Computed values

When NaCd$_{2}$GaS$_{4}$ (space group I$\bar{4}$2m, no. 121) is calculated with r2SCAN meta-GGA, the band gap pressure coefficient is 51.6 meV/GPa, the calculated dE_g/d ln V is -2.50 eV, the calculated direct-gap volume deformation potential a$_{V}$ is -2.50 eV and the bulk modulus of elasticity is 48.5 GPa.

When SrPd$_{3}$S$_{4}$ (space group Pm$\bar{3}$n, no. 223) is calculated with r2SCAN meta-GGA, the 400–700 nm absorption cross section per volume of a sphere in water in the small-particle limit is 17 μm²/μm³ and the 700–1350 nm absorption cross section per volume of a sphere in water in the small-particle limit is 4.0 μm²/μm³.